Simulation summary

compound, symmetry, case, method, result
Pb5HgS6 (lead mercury sulfide), No. 12, under biaxial strain of -0.8% in the (001) plane, HSE, V/N 25.5 Å3/atom
Ta-Rh compound Ta7Rh6, No. 166, -, MACE-MPA-0 (machine-learned potential), elastic modulus C44 47.29 GPa; Poisson's ratio (Voigt–Reuss–Hill average) 0.350; longitudinal acoustic velocity (polycrystalline average) 4.557 km s⁻¹; polycrystalline transverse sound velocity 2.188 km s⁻¹; θD from elastic constants 289.2 K